DFT results

With RPBE//rev-vdW-DF2, we obtain for the conversion of adsorbed MoO2Br2 and adsorbed SiH3 into adsorbed MoO2Br and adsorbed SiH3Br on Si-terminated Mo5Si3(110) (remark: this method puts whole depositions too far uphill) a reaction energy E_rxn, non-interacting separate adsorbates of 0.05 eV.
With RPBE//r2SCAN+rVV10, we obtain for the reaction SiH2CH3* → SiH(CH3)* + H* (decomposition of an adsorbed fragment; the group's H moves to a surface Ge atom that is two bonds from its site, and its Si atom bonds to a surface Ge atom that is two bonds from its site) at the two atoms of one dimer (Ge-SiH2CH3 and Ge-H) on Ge(001)-(2×1) with no spectator adsorbates around the reaction site (surface supercell of 2.56 nm²) (remark: not checked against measurements) a ΔrE of 0.28 eV and a reaction energy to the product at the most stable site found of 0.09 eV.
With RPBE//rev-vdW-DF2, we obtain for the conversion of one adsorbed H2O2 to 2 adsorbed OH species on the rhodium (111) surface precovered by CH2CHCH2 at an areal density of 3.0 per nm² (A = 1.01 nm²) (remark: not checked against measurements) a reaction energy E_rxn, non-interacting separate adsorbates of -2.18 eV.
With r2SCAN+rVV10//rev-vdW-DF2, we obtain for the reaction Hf(cyclo[CCHCHCHCH])Cl* → HfCl* + cyclo[CCHCHCHCH]* on Hf/N-terminated HfN(100) (remark: this method puts whole depositions too far uphill) a reaction energy E_rxn, non-interacting separate adsorbates of 1.75 eV.
Calculations on the reaction SiI3CH3* → SiI2CH3* + I* on Si-terminated HfSi(210) (axes b < c < a) with RPBE//rev-vdW-DF2 (remark: not checked against measurements; an adsorbate has partly split) yield a reaction energy E_rxn, non-interacting separate adsorbates of -1.07 eV.
With optB88-vdW//rev-vdW-DF2, we obtain for the reaction cyclo[CH2CHCHCHCHCH]* → C6H6* + H* on Al/Ru-terminated RuAl(110) (remark: not checked against measurements) a reaction energy E_rxn, non-interacting separate adsorbates of -0.39 eV.
With RPBE//r2SCAN+rVV10, we obtain for the etch step *GeBr3 + HBr(g) → *GeBr3-Br + H (on 1 O) (HBr splitting its H-Br bond; once the site has reacted with 3 HBr) on bare rutile GeO2(110) (1.07 nm² cell) (remark: not checked against measurements; other bonds change too; sensitive to the slab's thickness) an energy change on forming the product from the separated reactants of -1.49 eV.
With RPBE//rev-vdW-DF2, we obtain for H2* → 2 H* on Al/Ir-terminated IrAl(110) with 8.8 CH3 per nm² preadsorbed (A = 1.02 nm²) (remark: not checked against measurements) a reaction energy E_rxn, non-interacting separate adsorbates of -0.36 eV.
With rev-vdW-DF2, we obtain for the elementary step CH3CH(CH3)N* → CH3CH(CH2)N* + H* at the Co/Si-terminated (110) surface of CoSi2 (remark: not checked against measurements) a reaction energy E_rxn, non-interacting separate adsorbates of 0.39 eV.
Calculations on the dissociation of adsorbed N2O into adsorbed N2 and O on CH2CHCHCH2-precovered Ru(0001) (2.0 CH2CHCHCH2 per nm²) (A = 1.02 nm²) with r2SCAN+rVV10//rev-vdW-DF2 (remark: not checked against measurements) yield a reaction energy E_rxn, non-interacting separate adsorbates of -2.78 eV.
With HSE06-D3(BJ)//r2SCAN+rVV10, we obtain for the etch step (*Si)(*SiF)SiF2 + Cl(g) → (*Si)SiClF2 + *SiF• (Cl• breaking the Si-Si chain bond; once the site has reacted with 1 F2) on Si(110), with one F on each top Si atom (1.25 nm² cell) (remark: not checked against measurements; without the halogen atom's spin-orbit coupling) an energy of the product relative to the separated reactants of -1.79 eV.
Calculations on the surface reaction HCOOH_ads → HCOO_ads + H_ads on single-crystal Pt(111) with r2SCAN+rVV10//rev-vdW-DF2 (remark: not checked against measurements) yield a reaction energy E_rxn, non-interacting separate adsorbates of -0.30 eV.
Calculations on the reaction Si-O + H2 → Si-H + H-O of one molecule with one Si-O bond in MgSiO3 in the amorphous state (single typical site, bond length 1.68 Å, target Si coordination: 4 O, leaving O coordination: 2 Si and 1 Mg, angles to the bond at O: 90°, 154°) with rev-vdW-DF2 on r2SCAN+rVV10 geometries (remark: the same calculation in r2SCAN+rVV10 missed its lab check on reaction energies; a learned potential made the glass; other bonds change too; the search is unsure in glasses with a metal) yield a ΔE_rxn (vs. free molecule + empty glass, negative = favourable) of 1.55 eV.
Calculations on the reaction C2H5* → H* + C2H4(g) (β-hydride elimination; the group's β H atom goes to a surface N atom that is three or more bonds from its site) at two bonded surface atoms (In-C2H5 and N-H) on InN (10-10) surface, otherwise clean (surface supercell of 1.61 nm²) with HSE06-D3(BJ)//r2SCAN+rVV10 (remark: not checked against measurements) yield an energy of reaction to the separated products of 0.76 eV.
With HSE06-D3(BJ)//r2SCAN+rVV10, we obtain for the ligand transfer F* + Si(CH3)3(OCH3) → OCH3* + SiF(CH3)3, which hands OCH3 to a top Li atom (originally bonded to 5 F) on (100)-oriented LiF surface (cell area 1.18 nm²) (remark: not checked against measurements; a surface atom is also pulled from its site) an E(adsorbed products) − E(separated reactants) of 1.21 eV.
With rev-vdW-DF2, we obtain for the elementary step AlH(CH3)2* → Al(CH3)2* + H* on the Al/Sc-terminated Al3Sc(111) surface precovered by 2.5 Me-amd nm⁻² (2.03 nm² cell, Me-amd: N,N'-dimethylacetamidinate) (remark: this method puts whole depositions too far uphill) a reaction energy E_rxn, non-interacting separate adsorbates of -0.26 eV.
Calculations on the reaction CF3C(O)CC(CF3)O* → CF2C(O)CC(CF3)O* + F* on Al/Cu-terminated θ-CuAl2(101) with optB88-vdW//rev-vdW-DF2 (remark: not checked against measurements) yield a reaction energy E_rxn, non-interacting separate adsorbates of -1.40 eV.
Calculations on SiHCl3(ads) → SiHCl2(ads) + Cl(ads) on RhSi(011) (MnP structure, b < a < c), Si termination, Si precoverage 12.6 nm⁻² (A = 1.58 nm²) with rev-vdW-DF2 (remark: not checked against measurements; the surface itself rearranges; the search may have missed a lower arrangement of the layer) yield a reaction energy E_rxn, non-interacting separate adsorbates of -0.82 eV.
With RPBE//rev-vdW-DF2, we obtain for the reaction Ni(CO)* → Ni* + CO* on Si-terminated NiSi2(111) precovered with 10.4 Si per nm² (1.15 nm² cell) (remark: this method puts whole depositions too far uphill) a reaction energy E_rxn, non-interacting separate adsorbates of 1.10 eV.
With PBE0-D3(BJ) on r2SCAN+rVV10 geometries, we obtain for the reaction P=O + HCl → P(Cl)-OH of one molecule with one P=O bond in Si32P4O74 model of phosphosilicate glass with one phosphorus atom per eight silicon atoms (minimum encountered when sampling such bonds) (remark: the same calculation in r2SCAN+rVV10 missed its lab check on reaction energies; the glass is a bond-switching model) a ΔE_rxn (vs. free molecule + empty glass, negative = favourable) of 0.70 eV.
Calculations on H loss from SiH3CH3* to give SiH2CH3* and H* on the Si-terminated (110) facet of Mo3Si already carrying 5.9 I adatoms per nm² (A = 1.35 nm²) with r2SCAN+rVV10//rev-vdW-DF2 (remark: not checked against measurements) yield a reaction energy E_rxn, non-interacting separate adsorbates of 0.16 eV.
With rev-vdW-DF2, we obtain for *AlClF2 → *AlF2 + *Cl on Ni2Al3(10-11) (Al-terminated) (remark: this method puts whole depositions too far uphill) a reaction energy E_rxn, non-interacting separate adsorbates of 0.17 eV.
Calculations on the formation of MoP(PF3)2* and PF3* from MoP(PF3)3* on the Mo/N-terminated (001) facet of β-phase Mo2N with r2SCAN+rVV10//rev-vdW-DF2 (remark: this method puts whole depositions too far uphill) yield a reaction energy E_rxn, non-interacting separate adsorbates of 0.26 eV.
With optB88-vdW//rev-vdW-DF2, we obtain for the reaction HCHO* → CH2* + O* on Mo(110) with 1.1 toluene per nm² preadsorbed (A = 1.75 nm²) (remark: not checked against measurements) a reaction energy E_rxn, non-interacting separate adsorbates of -1.55 eV.